Simulation summary

Sn4ZnSe5 (space group I4/mmm) was studied in PBEsol, where its volume equals 25.2 Å³ per atom.